Simulation summary

Compound; Space group; Functional; Result
Mo2BaF8; Immm, orthorhombic; r²SCAN+U and HSE06; "strongest infrared line 513 cm-1; strongest infrared line's intensity 960 km/mol; total infrared intensity 3069 km/mol; highest polar longitudinal frequency 622 cm-1"
NBBF; C2, monoclinic; r²SCAN; "refractive indices for light polarised (at θ = 66° from z and φ = 0° from x) 1.401; refractive indices for light polarised (along b) 1.487; refractive indices for light polarised (along c) 1.488"